First-principles data

When Y2AsO3F3 (space group P-1) is calculated with r2SCAN, of the electrons alone, at long wavelengths, the refractive index anisotropy (Δn) is 0.106 and the real part of the refractive index is 1.709.
When Ge2Se3 (space group Cmc21) is calculated with r2SCAN, of the electrons alone, at long wavelengths, the refractive index anisotropy (Δn) is 0.295 and the real part of the refractive index is 2.803.
When ZrNBr (space group R-3m) is calculated with r2SCAN, of the electrons alone, at long wavelengths, the refractive index anisotropy (Δn) is 0.337 and the real part of the refractive index is 2.377.
When ScS2CN (space group P21/m) is calculated with r2SCAN, of the electrons alone, at long wavelengths, the refractive index anisotropy (Δn) is 0.291 and the real part of the refractive index is 2.109.